crystal & case & method & remark & ε(+1/0) − E_VBM, Si [eV] \\
\hline
Si dangling bond back-bonded to three O atoms near the Si(111)/SiO2 interface, model 2 & 1.2 Å into the a-SiO2 from interface 1 & TASK & one site in one model; one charge is only metastable; the same calculation in HSE06 missed its lab check & -0.30 \\